gaseous SbCl2(OiPr), name: dichloro(isopropoxo)antimony by G0W0@ωB97X-D3(BJ)//ωB97X-D3(BJ) (remark: not checked against measurements) -> binding energy of occupied level 20 counted down from the HOMO, degenerate levels counted once 25.4 eV, binding energy of occupied level 21 counted down from the HOMO, degenerate levels counted once 30.8 eV
gaseous SnCl4(OMe2), name: tetrachloro(dimethyl ether)tin by G0W0@ωB97X-D3(BJ)//ωB97X-D3(BJ) (remark: not checked against measurements) -> binding energy of occupied level 20 counted down from the HOMO, degenerate levels counted once 25.7 eV, binding energy of occupied level 21 counted down from the HOMO, degenerate levels counted once 33.2 eV